Simulation summary

r2SCAN predicts that Mg7Cu8CdP8 (Pm) has a calculated bandgap energy of 0.09 eV. r²SCAN+rVV10 gives Bi₂GeTe₄ (R-3m) a shear modulus of 22 GPa and a Young modulus of 54 GPa.